Within rev-vdW-DF2 on r2SCAN+rVV10 geometries, the reaction Si-CH3 + NH3 → Si-NH2 + CH4 of one molecule with one Si-CH3 bond in Si$_{27}$C$_{18}$O$_{45}$H$_{54}$ model of porous organosilicate glass (SiCOH) with two methyls for every three silicon atoms (minimum over the sampled bonds of this type) (remark: barely checked against measurements; the glass is a bond-switching model; probably about 0.2 eV too low, to judge by coupled cluster on molecules) is found to have an energy of the transition state with respect to the separated reactants (free molecule and glass) of 1.89 eV.
Interstitial B (B$_\text{i}$) in baddeleyite-type hafnium oxide (charge -2, spin 1/2, about C1 symmetry, nucleus: B with 1 O at 1.48 Å and 5 Hf at 2.26 to 2.83 Å, part of the defect and with the most spin) was studied in HSE (remark: this charge is never the stable one), where its e²qQ/h for ¹¹B equals -2.38 MHz, its nuclear quadrupole coupling asymmetry η equals 0.53, its spin density integrated over the atom's Voronoi cell equals 0.443 electrons, its integrated s spin density inside the atomic PAW sphere equals 0.013 electrons and its l = 1 component of the spin population in the atom's PAW sphere equals 0.204 electrons.